Computed values

Calculations on O8PSr3V in R3m, rhombohedral with DFT (r2SCAN) yield an energy of mixing from Sr3V2O8 and Sr3P2O8 in the R-3m structure of 10.11 meV/atom.